DFT results

[HSE06 on r2SCAN+rVV10 geometries] freestanding (001)-oriented Hf₀.₅Zr₀.₅O₂ thin film 4 cation layers thick, cut from the ferroelectric orthorhombic Pca2_1 phase, Ps along c, interleaved Hf and Zr atomic layers, double-sided H₂O adsorption, 2 per side per 26 Å² cell (remark: not checked against measurements; it may have no barrier to the lower form; sensitive to the arrangement of H; only metastable): vacuum level difference between the polar faces (positive minus negative) = -0.65 eV